Q: What does DFT-r2SCAN give for hexagonal HfMnSi(11-20) surface (P-62m, No. 189)?
A: The surface formation energy is 2.2 J m-2.

Q: What does r2SCAN+U give for triclinic GaTi3O6 (P-1, No. 2)?
A: The E_form is -2.8 eV per atom.

Task: estimate the r2SCAN+rVV10 result for Zn4As2Se (P42/nmc).
Answer: net spin moment 0.0 Bohr magnetons per atom

Q: What does DFT-r2SCAN give for NaLiGa2Te4 (I-4)?
A: The wavenumber of the strongest IR band is 249 cm-1, the IIR of the most intense line is 569 km/mol per formula unit, the total IR intensity per unit volume is 6.43 km/mol per Å³, the fraction of the total IR intensity in the strongest line is 34 % and the highest Γ-point phonon frequency without LO–TO splitting is 249 cm-1.

Task: estimate the r2SCANh result for trigonal Ge2ReO6 (P-31m, No. 162).
Answer: theoretical minimum direct band gap 2.32 eV, mass per unit volume 8.08 g/cc and energy relative to competing phases 84 meV per atom

Task: estimate the DFT-r2SCAN result for hexagonal YRhSb(10-11) surface (P-62m, No. 189).
Answer: surface formation energy 1.1 J m-2

Task: estimate the DFT-r2SCAN result for monoclinic FeAl(100) surface (P21/m, No. 11).
Answer: surface formation energy 1.9 J m-2

Q: What does r2SCAN+DMFT at 600 K, paramagnetic give for hexagonal Nb2VN3 (P-6m2, No. 187) (double counting: following, bands: r2scan, kelvin: 600)?
A: The paramagnetic DMFT band gap is 0.0 eV, the DMFT long-time local moment along one axis in the paramagnetic state, maximum over sites is 0.78 Bohr magnetons and the maximum root-mean-square z component of the instantaneous local moment in DMFT is 1.86 Bohr magnetons.

Task: estimate the DFT-r2SCAN result for monoclinic Al3O4(OH) (Cc, No. 9).
Answer: theoretical E_gap 7.0 eV

Task: estimate the DFT-r2SCAN result for LaInO3 (C2/m).
Answer: net spin moment 0.0 Bohr magnetons per atom

Q: What does DFT-r2SCAN give for trigonal Co3Pd3C (P31m, No. 157) (remark: the magnetic order is undecided)?
A: The maximum magnetic moment on an individual atom is 1.75 Bohr magnetons, the saturation magnetization is 0.73 T, the magnitude of the spin polarization at the Fermi level is 37 % and the energy by which FM order is favored over the best competing order is 2 meV per magnetic atom.

Q: What does r2SCAN+rVV10 give for MgCu2As2 (P-3m1) (remark: the crystal is unstable)?
A: The energy released on O2 uptake is 11.24 eV per molecule.

Task: estimate the DFT-r2SCAN result for monoclinic Zr12Nb3Ni15In10Bi5(114) surface (C2, No. 5) (no spin).
Answer: surface formation energy 1.7 J m-2

Task: estimate the r2SCAN+U result for rhombohedral NiHfO3 (R-3, No. 148).
Answer: maximum magnetic moment on an individual atom 1.72 Bohr magnetons, saturation magnetization 0.00 T and energy by which FM order is favored over the best competing order -1.7 meV per magnetic atom

Task: estimate the r2SCAN+rVV10 result for monoclinic GeSi2Se6 (P21/c, No. 14).
Answer: E_form -0.4 eV per atom

Task: estimate the DFT-HSE06 result for hexagonal TiIrP (P63mc, No. 186).
Answer: theoretical minimum direct band gap 0.43 eV and theoretical fundamental gap including spin–orbit effects 0.00 eV